First-principles data

## Bi3PtGe2O11 in #16, V_O^{0}
DFT-r2SCAN results
ΔM_tot per vacancy: 0.91 μ_B

## Mg2NiRhAs2 in #31, V_Mg^{0}
DFT-r2SCAN results
ΔM_tot per vacancy: 0.00 μ_B

## BiAl(BO3)2 in P-31c, neutral O vacancy
DFT-r2SCAN results
ΔM_tot per vacancy: 0.00 μ_B

## Os3Ga2As5 in #217, V_Ga^{0}
DFT-r2SCAN results
ΔM_tot per vacancy: 0.00 μ_B

## Hf12Co15Al32 in P4/mmm, neutral Co vacancy
DFT-r2SCAN results
ΔM_tot per vacancy: 6.4 μ_B

## Ta3NbO4(AsO4)4 in P21, neutral O vacancy
DFT-r2SCAN results
ΔM_tot per vacancy: 0.00 μ_B

## KSbO3-type Bi3Ir3O11, V_O^{0}
DFT-r2SCAN results
ΔM_tot per vacancy: 0.52 μ_B

## CaTeO4 in Pbcn, neutral O vacancy
DFT-r2SCAN results
ΔM_tot per vacancy: 0.00 μ_B

## AgMoO3 in #167, V_O^{0}
DFT-r2SCAN results
ΔM_tot per vacancy: 0.00 μ_B

## Cs2HgCd2Te4 in #72, V_Cd^{0}
r²SCAN+rVV10 results
ΔM_tot per vacancy: 0.00 μ_B

## BeGaBr3 in #14, V_Ga^{0}
DFT-r2SCAN results
ΔM_tot per vacancy: 1 μ_B

## Mg4W3TeO16 in #5, V_O^{0}
DFT-HSE06 results
ΔM_tot per vacancy: 0.00 μ_B

## chalcopyrite CuInSe2 in I-42d, neutral Cu vacancy
r²SCAN+rVV10 results
ΔM_tot per vacancy: 0.00 μ_B

## cubic SrGeO3, V_O^{0}
DFT-r2SCAN results
ΔM_tot per vacancy: 0.00 μ_B

## Si19C20 in #157, V_Si^{0}
DFT-r2SCAN results
ΔM_tot per vacancy: 0.00 μ_B

## Ba3GaN3 in Cmcm, neutral N vacancy
DFT-r2SCAN results
ΔM_tot per vacancy: 0.00 μ_B

## LiCoPt2 in #123, V_Co^{0}
DFT-r2SCAN results
ΔM_tot per vacancy: 2.27 μ_B

## CoPt2Cu in P4/mmm, neutral Co vacancy
DFT-r2SCAN results
ΔM_tot per vacancy: 2.78 μ_B

## LaWN3 in R3c, neutral N vacancy
DFT-r2SCAN results
ΔM_tot per vacancy: 0.00 μ_B

## In2Ti6N7 in #194, V_In^{0}
DFT-r2SCAN results
ΔM_tot per vacancy: 0.00 μ_B

## Cd2TeO5 in #15, V_O^{0}
DFT-r2SCAN results
ΔM_tot per vacancy: 0.00 μ_B

## Ti8TaW11N20 in #99, V_N^{0}
DFT-r2SCAN results
ΔM_tot per vacancy: 0.00 μ_B

## Na2HgTe in #225, V_Te^{0}
r²SCAN+rVV10 results
ΔM_tot per vacancy: 0.00 μ_B

## Ag4(SO4)Te in #198, V_Ag^{0}
DFT-r2SCAN results
ΔM_tot per vacancy: 0.90 μ_B